{"compound": "Ir(111)-(2×2)-O (θ = 1/4, fcc sites)", "system": "C atom (bonded to O, and to Ir of the surface) of intact adsorbed CO, at a coverage of 0.98/nm²", "method": "PBEsol ΔSCF on r²SCAN+rVV10 geometries", "C 1s binding energy (referenced to the Fermi level, calibrated to one measured line) [eV]": 286.10}